First-principles data

CCSD(T)//ωB97X-D3(BJ) gives the vapor-phase elimination of atomic O from IrOBr$_{4}$ to give IrBr$_{4}$ (remark: not checked against measurements; some of this molecule's thresholds have a large triples correction; a ground state's spin is unsure) a bond dissociation energy at 0 K of 3.17 eV.

CCSD(T)//ωB97X-D3(BJ) predicts that the vapor-phase elimination of atomic O from CrO$_{2}$Br to give CrOBr (remark: not checked against measurements; some of this molecule's thresholds have a large triples correction; spin-contaminated) has a bond dissociation energy at 0 K of 4.79 eV.

ωB97M-V//ωB97X-D3(BJ) predicts that the vapor-phase elimination of atomic Cl from Si(SiCl$_{3}$)Cl to give Si(SiCl$_{3}$) (remark: not checked against measurements) has a bond dissociation energy at 0 K of 4.27 eV.

B2GP-PLYP-D3(BJ)//ωB97X-D3(BJ) predicts that the gas-phase dissociation SnF4(SMe2) → SnF4 + Me2S (remark: not checked against measurements) has a bond dissociation energy at 0 K of 1.03 eV.

ωB97M-V//ωB97X-D3(BJ) predicts that the gas-phase dissociation Ir(C5Me5)(cod) → Ir(C5Me5) + cod (cod: 1,5-cyclooctadiene) (remark: not checked against measurements; a ground state's spin is unsure) has a bond dissociation energy at 0 K of 5.21 eV.

ωB97M-V//ωB97X-D3(BJ) predicts that the gas-phase dissociation Al(SiCl3)Cl2 → AlCl2 + SiCl3 (remark: not checked against measurements) has a bond dissociation energy at 0 K of 3.06 eV.

CCSD(T)//ωB97X-D3(BJ) gives the gas-phase dissociation 4-MeC6H4NH2 → C7H7 (SMILES Cc1cc[c]cc1) + NH2 (parent molecule: 4-methylaniline) (remark: not checked against measurements) a bond dissociation energy at 0 K of 4.40 eV.

CCSD(T)//ωB97X-D3(BJ) predicts that the vapor-phase elimination of atomic H from CHBrI to give CBrI (remark: not checked against measurements) has a bond dissociation energy at 0 K of 3.74 eV.

r²SCAN-D4//ωB97X-D3(BJ) predicts that the vapor-phase elimination of atomic O from CoO$_{2}$ to give CoO (remark: not checked against measurements; a ground state's spin is unsure) has a bond dissociation energy at 0 K of 3.87 eV.

B2GP-PLYP-D3(BJ)//ωB97X-D3(BJ) gives the gas-phase dissociation Ga(acac)2 → Ga(acac) + acac (acac: acetylacetonato) (remark: not checked against measurements) a bond dissociation energy at 0 K of 2.07 eV.

CCSD(T)//ωB97X-D3(BJ) gives the gas-phase dissociation RuF → Ru + F (remark: not checked against measurements; includes a large, rough spin-orbit shift; an atom's spin-orbit lowering may be too small) a bond dissociation energy at 0 K of 4.26 eV.

PBE0-D3(BJ)//ωB97X-D3(BJ) gives the vapor-phase elimination of atomic H from HfHCl$_{3}$ to give HfCl$_{3}$ (remark: not checked against measurements) a bond dissociation energy at 0 K of 3.13 eV.

B2GP-PLYP-D3(BJ)//ωB97X-D3(BJ) gives the vapor-phase elimination of atomic H from SiHBrI$_{2}$ to give SiBrI$_{2}$ (remark: not checked against measurements) a bond dissociation energy at 0 K of 3.47 eV.

ωB97M-V//ωB97X-D3(BJ) gives the gas-phase dissociation HfF2(NMe2) → HfF(NMe2) + F (remark: not checked against measurements) a bond dissociation energy at 0 K of 6.68 eV.

ωB97M-V//ωB97X-D3(BJ) gives the gas-phase dissociation GaCl2(OPh) → GaCl2 + OPh (remark: not checked against measurements) a bond dissociation energy at 0 K of 2.87 eV.

CCSD(T)//ωB97X-D3(BJ) gives the gas-phase dissociation SiH3(OEt) → SiH2(OEt) + H (remark: not checked against measurements) a bond dissociation energy at 0 K of 3.94 eV.